r²SCAN predicts that GaHf4Si in I422 has a softest optical mode frequency at q = 0 (negative if unstable) of 92.20 1/cm.
GFN1-xTB (tight binding) gives InAl4P3As2 in R3m (at 1.5 GPa) a softest optical mode frequency at q = 0 (negative if unstable) of 19.29 1/cm.